Computed values

1. rhombohedral Li₂SiWO₆ in R-3, R-3-ordered, unlike-pair fraction 100%: PBEsol0 (remark: doubtful: it includes the strain energy of another functional's geometry) configurational energy (R3 ordering taken as zero) 4.187 meV atom⁻¹